Computed values

| crystal | space group | functional | result |
|---|---|---|---|
| Sc6In2C | No. 225 | r²SCAN | site-projected magnetic moment of Sc 0.11 Bohr magnetons; site-projected magnetic moment of C -0.06 Bohr magnetons |
| C5H9N5S | P21/c | r2SCAN+rVV10 | electron effective mass 2.50 m₀ |